DFT results

Crystal & Case & Method & Remark & Result \\
\hline
a-InGaO (In:Ga = 2:1) & In atom (bonded to 6 O; 3.32 Å from the defect) at interstitial H (charge -1; as H on metal; nearest metals Ga at 1.8 Å, In at 1.9 Å, Ga at 2.5 Å, Ga at 2.9 Å and Ga at 3.1 Å) & r2SCAN meta-GGA & such values missed their lab check, which had only other elements; a learned potential made the glass; usually not the lowest form at this charge & indium-115 quadrupolar coupling C_Q -274 MHz; quadrupole asymmetry parameter η 0.49 \\
a-InGaO (In:Ga = 1:5) & In atom (bonded to 6 O; 3.67 Å from the defect) at interstitial H (charge +1; as a hydroxyl; nearest metals Ga at 2.4 Å, In at 2.6 Å, Ga at 2.7 Å, Ga at 2.9 Å and Ga at 3.0 Å) & HSE06 on r2SCAN geometries & such values missed their lab check, which had only other elements; a learned potential made the glass & indium-115 quadrupolar coupling C_Q 259 MHz \\
a-InZnO (In:Zn = 5:1) & In atom (bonded to 5 O at 2.02 to 2.21 Å), defect-free, quenched sample 7 & HSE06 on r2SCAN geometries & such values missed their lab check, which had only other elements; a learned potential made the glass & indium-115 quadrupolar coupling C_Q -143 MHz \\
amorphous In-Ga-Zn oxide (In:Ga:Zn = 4:2:3) & In atom (bonded to 5 O; to 6 O without the defect; 2.41 Å from the defect) at an O vacancy (charge 0; the missing O was bonded to 2 In and 2 Zn; nearest metals Zn at 1.8 Å, In at 1.9 Å, Zn at 2.1 Å, In at 2.4 Å and Ga at 3.4 Å) & LAK on r2SCAN geometries & such values missed their lab check, which had only other elements; a learned potential made the glass & indium-115 quadrupolar coupling C_Q 276 MHz \\
amorphous InGaZnO4 of low density (4.75 g/cm³) & In atom (bonded to 5 O; 3.60 Å from the defect) at an O vacancy with one H 4.1 Å away (charge +1; as H on metal; the missing O was bonded to 2 Ga and 1 Zn; the metals nearest to the vacant site are Zn at 2.0 Å, Ga at 2.5 Å, Ga at 3.3 Å, In at 3.6 Å and In at 3.7 Å) & r2SCAN meta-GGA & such values missed their lab check, which had only other elements; a learned potential made the glass; includes a lasting rearrangement of the glass & indium-115 quadrupolar coupling C_Q 88 MHz; quadrupole asymmetry parameter η 0.61 \\
amorphous indium gallium zinc oxide with an atomic ratio of In:Ga:Zn = 2:1:1 & In atom (bonded to 5 O and 1 H; to 6 O without the defect; 2.26 Å from the defect) at an O vacancy with one H 2.1 Å away (charge -1; as H on metal; the missing O was bonded to 2 Ga and 1 Zn; the metals nearest to the vacant site are Ga at 1.6 Å, Zn at 1.9 Å, Ga at 1.9 Å, Ga at 2.7 Å and Zn at 3.4 Å) & HSE06 on r2SCAN geometries & such values missed their lab check, which had only other elements; a learned potential made the glass; it may ionize in a larger cell; metals trap two of the electrons, and in HSE06 such forms are almost never as stable as charge +1 & indium-115 quadrupolar coupling C_Q 252 MHz \\
amorphous In-Ga-Zn oxide (In:Ga:Zn = 2:3:1) & In atom (bonded to 5 O; 3.77 Å from the defect) (the higher in coupling of 2 such) at interstitial H (charge -1; as H on metal; nearest metals Ga at 1.6 Å, In at 2.0 Å, Zn at 3.0 Å, Ga at 3.1 Å and In at 3.5 Å) & r2SCAN meta-GGA & such values missed their lab check, which had only other elements; a learned potential made the glass; usually not the lowest form at this charge; includes a lasting rearrangement of the glass & indium-115 quadrupolar coupling C_Q 181 MHz; quadrupole asymmetry parameter η 0.61 \\
amorphous In-Zn oxide (In:Zn = 1:5) & In atom (bonded to 6 O at 2.09 to 2.31 Å), defect-free, quenched sample 5 & HSE06 on r2SCAN geometries & such values missed their lab check, which had only other elements; a learned potential made the glass & indium-115 quadrupolar coupling C_Q 203 MHz \\
amorphous indium gallium zinc oxide with an atomic ratio of In:Ga:Zn = 3:1:1 & In atom (bonded to 5 O at 2.01 to 2.27 Å), defect-free, quenched sample 7 & HSE06 on r2SCAN geometries & such values missed their lab check, which had only other elements; a learned potential made the glass & indium-115 quadrupolar coupling C_Q -247 MHz \\
amorphous indium gallium zinc oxide with an atomic ratio of In:Ga:Zn = 3:2:1 & In atom (bonded to 6 O; 3.83 Å from the defect) at interstitial H (charge -1; as H on metal; nearest metals Ga at 1.5 Å, In at 2.3 Å, Ga at 3.4 Å, Ga at 3.7 Å and Zn at 3.8 Å) & HSE06 on r2SCAN geometries & such values missed their lab check, which had only other elements; a learned potential made the glass; usually not the lowest form at this charge; includes a lasting rearrangement of the glass & indium-115 quadrupolar coupling C_Q 417 MHz \\
amorphous indium gallium zinc oxide with an atomic ratio of In:Ga:Zn = 1:4:1 & In atom (bonded to 5 O; 3.99 Å from the defect) at an O vacancy (charge +2; the missing O was bonded to 3 Ga; nearest metals Ga at 2.4 Å, Ga at 2.8 Å, Ga at 2.9 Å, Ga at 3.2 Å and Ga at 3.3 Å) & r2SCAN meta-GGA & such values missed their lab check, which had only other elements; a learned potential made the glass; includes a lasting rearrangement of the glass & indium-115 quadrupolar coupling C_Q 105 MHz; quadrupole asymmetry parameter η 0.41 \\
a-InZnO (In:Zn = 2:1) & In atom (bonded to 6 O; 2.85 Å from the defect) at interstitial H (charge +1; as a hydroxyl; nearest metals Zn at 2.4 Å, In at 2.5 Å, Zn at 2.5 Å, In at 2.9 Å and Zn at 3.1 Å) & r2SCAN meta-GGA & such values missed their lab check, which had only other elements; a learned potential made the glass & indium-115 quadrupolar coupling C_Q -179 MHz; quadrupole asymmetry parameter η 0.45 \\
amorphous indium gallium zinc oxide with an atomic ratio of In:Ga:Zn = 10:1:1 & In atom (bonded to 5 O at 2.03 to 2.26 Å), defect-free, quenched sample 5 & r2SCAN meta-GGA & such values missed their lab check, which had only other elements; a learned potential made the glass & indium-115 quadrupolar coupling C_Q 240 MHz; quadrupole asymmetry parameter η 0.83 \\
a-InZnO (In:Zn = 1:1) & In atom (bonded to 6 O; 3.55 Å from the defect) at an O vacancy (charge +2; the missing O was bonded to 2 In and 2 Zn; nearest metals In at 2.4 Å, In at 2.7 Å, Zn at 2.7 Å, Zn at 2.7 Å and Zn at 2.7 Å) & r2SCAN meta-GGA & such values missed their lab check, which had only other elements; a learned potential made the glass & indium-115 quadrupolar coupling C_Q -206 MHz; quadrupole asymmetry parameter η 0.63 \\
amorphous indium gallium zinc oxide with an atomic ratio of In:Ga:Zn = 2:1:2 & In atom (bonded to 6 O; 3.83 Å from the defect) at two interstitial H from a split H2 (charge 0; as one H on metal and a hydroxyl; the metals nearest to either H are In at 1.9 Å, Zn at 2.4 Å, Zn at 2.4 Å, Zn at 2.5 Å and Zn at 2.5 Å) & HSE06 on r2SCAN geometries & such values missed their lab check, which had only other elements; a learned potential made the glass; the sign means little, as η is near 1 & indium-115 quadrupolar coupling C_Q -104 MHz \\
amorphous form of In$_2$O$_3$ & In atom (bonded to 5 O; 3.35 Å from the defect) at interstitial H (charge -1; as H on metal; nearest metals In at 1.9 Å, In at 2.1 Å, In at 2.9 Å, In at 3.3 Å and In at 3.4 Å) & r2SCAN meta-GGA & such values missed their lab check, which had only other elements; a learned potential made the glass; usually not the lowest form at this charge & indium-115 quadrupolar coupling C_Q 185 MHz; quadrupole asymmetry parameter η 0.63 \\
amorphous indium gallium zinc oxide with an atomic ratio of In:Ga:Zn = 1:2:1 & In atom (bonded to 6 O at 2.10 to 2.39 Å), defect-free, quenched sample 8 & HSE06 on r2SCAN geometries & such values missed their lab check, which had only other elements; a learned potential made the glass & indium-115 quadrupolar coupling C_Q -121 MHz \\
amorphous In-Ga-Zn oxide (In:Ga:Zn = 5:1:3) & In atom (bonded to 6 O at 2.12 to 2.36 Å), defect-free, quenched sample 5 & HSE06 on r2SCAN geometries & such values missed their lab check, which had only other elements; a learned potential made the glass & indium-115 quadrupolar coupling C_Q 120 MHz \\
amorphous indium gallium zinc oxide with an atomic ratio of In:Ga:Zn = 4:1:1 & In atom (bonded to 6 O; 3.73 Å from the defect) at interstitial H (charge -1; as H on metal; nearest metals Zn at 1.7 Å, In at 1.9 Å, In at 3.1 Å, Zn at 3.2 Å and In at 3.2 Å) & LAK on r2SCAN geometries & such values missed their lab check, which had only other elements; a learned potential made the glass; usually not the lowest form at this charge & indium-115 quadrupolar coupling C_Q 111 MHz \\
amorphous In-Zn oxide (In:Zn = 1:3) & In atom (bonded to 4 O; to 5 O without the defect; 2.41 Å from the defect) at an O vacancy holding one H (charge +1; as H on metal; the missing O was bonded to 2 In and 2 Zn; nearest metals Zn at 1.9 Å, Zn at 2.2 Å, In at 2.4 Å, In at 2.4 Å and Zn at 3.1 Å) & HSE06 on r2SCAN geometries & such values missed their lab check, which had only other elements; a learned potential made the glass & indium-115 quadrupolar coupling C_Q 199 MHz \\
amorphous indium gallium zinc oxide with an atomic ratio of In:Ga:Zn = 2:1:3 & In atom (bonded to 6 O; 3.17 Å from the defect) at interstitial H (charge +1; as a hydroxyl; nearest metals Ga at 2.4 Å, In at 2.5 Å, Zn at 2.6 Å, Zn at 2.7 Å and In at 3.2 Å) & r2SCAN meta-GGA & such values missed their lab check, which had only other elements; a learned potential made the glass; includes a lasting rearrangement of the glass & indium-115 quadrupolar coupling C_Q -202 MHz; quadrupole asymmetry parameter η 0.89 \\
a-InGaO (In:Ga = 1:1) & In atom (bonded to 6 O; 3.84 Å from the defect) at an O vacancy holding one H (charge -1; as H on metal; the missing O was bonded to 2 In and 1 Ga; nearest metals Ga at 1.9 Å, In at 2.3 Å, In at 2.5 Å, In at 3.6 Å and Ga at 3.7 Å) & r2SCAN meta-GGA & such values missed their lab check, which had only other elements; a learned potential made the glass; it may ionize in a larger cell; metals trap two of the electrons, and in HSE06 such forms are almost never as stable as charge +1 & indium-115 quadrupolar coupling C_Q -243 MHz; quadrupole asymmetry parameter η 0.77 \\
a-InGaO (In:Ga = 3:1) & In atom (with a share of the trapped electrons; neighbours O at 2.11, 2.13, 2.16 and 2.40 Å; nearest metal In at 2.86 Å; 1.75 Å from the defect) at an O vacancy with one H 3.2 Å away (charge -1; as H on metal; the missing O was bonded to 4 In; the metals nearest to the vacant site are In at 1.8 Å, In at 1.8 Å, In at 2.4 Å, In at 3.8 Å and In at 3.8 Å) & r2SCAN meta-GGA & such values missed their lab check, which had only other elements; a learned potential made the glass; metals trap two of the electrons, and in HSE06 such forms are almost never as stable as charge +1 & indium-115 quadrupolar coupling C_Q -330 MHz; quadrupole asymmetry parameter η 0.68 \\
amorphous indium gallium zinc oxide with an atomic ratio of In:Ga:Zn = 1:1:4 & In atom (bonded to 5 O; 3.97 Å from the defect) at an O vacancy with one H 3.0 Å away (charge -1; as H on metal; the missing O was bonded to 1 In and 2 Zn; the metals nearest to the vacant site are In at 1.5 Å, Zn at 1.7 Å, Zn at 2.6 Å, Ga at 3.1 Å and Zn at 3.1 Å) & LAK on r2SCAN geometries & such values missed their lab check, which had only other elements; a learned potential made the glass; metals trap two of the electrons, and in HSE06 such forms are almost never as stable as charge +1 & indium-115 quadrupolar coupling C_Q -243 MHz \\
a-InZnO (In:Zn = 1:2) & In atom (bonded to 6 O; 2.53 Å from the defect) at interstitial H (charge +1; as a hydroxyl; nearest metals Zn at 2.3 Å, In at 2.5 Å, In at 2.6 Å, In at 2.8 Å and In at 2.9 Å) & r2SCAN meta-GGA & such values missed their lab check, which had only other elements; a learned potential made the glass & indium-115 quadrupolar coupling C_Q -201 MHz; quadrupole asymmetry parameter η 0.67 \\
amorphous In-Ga oxide (In:Ga = 1:2) & In atom (bonded to 5 O; to 6 O without the defect; 2.28 Å from the defect) at an O vacancy (charge +2; the missing O was bonded to 3 In and 1 Ga; nearest metals In at 2.3 Å, In at 2.3 Å, Ga at 2.5 Å, In at 2.9 Å and Ga at 3.6 Å) & LAK on r2SCAN geometries & such values missed their lab check, which had only other elements; a learned potential made the glass; includes a lasting rearrangement of the glass & indium-115 quadrupolar coupling C_Q 177 MHz \\